rev-vdW-DF2 predicts that atomic O adsorbed on Ir(111) precovered with 9.7 O per nm² (1.03 nm² cell) (remark: the search may have missed a lower arrangement of the layer) has a shortest O–Ir bond length between adsorbate and surface of 2.02 Å.